Computed values

Task: estimate the DFT (r2SCAN) result for a Zn atom (bonded to 5 O at 2.04 to 2.20 Å) in amorphous InGaZnO4 (no defects, quench #5) (remark: such values missed their lab check; a learned potential made the glass).
Answer: quadrupole coupling C_Q of ⁶⁷Zn 11.1 MHz and field-gradient asymmetry η 0.12